With r²SCAN, we obtain for MgScCa2O [P4/mmm, tetragonal] a hyperbolic spectral bandwidth Δ(ħω) of 0.00 eV and a mean ε2 over 800–2500 nm (interband only, no Drude term) of 21.

Calculations on La4NiRh [P21/m] with r²SCAN yield a hyperbolic spectral bandwidth Δ(ħω) of 0.00 eV and a mean ε2 over 800–2500 nm (interband only, no Drude term) of 45.

With r²SCAN, we obtain for Al5Pt6Mg [C2/m, monoclinic] a hyperbolic spectral bandwidth Δ(ħω) of 0.00 eV and a mean ε2 over 800–2500 nm (interband only, no Drude term) of 24.

Calculations on ZnSc4 [I4/mmm, tetragonal] with r²SCAN yield a hyperbolic spectral bandwidth Δ(ħω) of 0.00 eV and a mean ε2 over 800–2500 nm (interband only, no Drude term) of 30.

Calculations on Ir4LaSe8 [R-3m, rhombohedral] with r²SCAN yield a hyperbolic spectral bandwidth Δ(ħω) of 0.00 eV and a mean ε2 over 800–2500 nm (interband only, no Drude term) of 4.3.

With r²SCAN, we obtain for Cd3Zr5 [P4/mmm, tetragonal] a hyperbolic spectral bandwidth Δ(ħω) of 0.00 eV and a mean ε2 over 800–2500 nm (interband only, no Drude term) of 37.

With r²SCAN, we obtain for RhMg5 [C2/m, monoclinic] a hyperbolic spectral bandwidth Δ(ħω) of 0.00 eV and a mean ε2 over 800–2500 nm (interband only, no Drude term) of 42.

With r²SCAN, we obtain for RuNi5V2 [Pbam, orthorhombic] a hyperbolic spectral bandwidth Δ(ħω) of 0.00 eV and a mean ε2 over 800–2500 nm (interband only, no Drude term) of 64.

Calculations on Al5CrLa [P4/mmm, tetragonal] with r²SCAN yield a hyperbolic spectral bandwidth Δ(ħω) of 0.14 eV and a mean ε2 over 800–2500 nm (interband only, no Drude term) of 36.

Calculations on In2Mg2Sr [P4/nmm, tetragonal] with r²SCAN yield a hyperbolic spectral bandwidth Δ(ħω) of 0.00 eV and a mean ε2 over 800–2500 nm (interband only, no Drude term) of 24.

With r²SCAN, we obtain for Pd5Sr2Si4 [Cmce, orthorhombic] a hyperbolic spectral bandwidth Δ(ħω) of 0.00 eV and a mean ε2 over 800–2500 nm (interband only, no Drude term) of 27.

Calculations on GaRh2NiSc4 [R-3m, rhombohedral] with r²SCAN yield a hyperbolic spectral bandwidth Δ(ħω) of 0.00 eV and a mean ε2 over 800–2500 nm (interband only, no Drude term) of 29.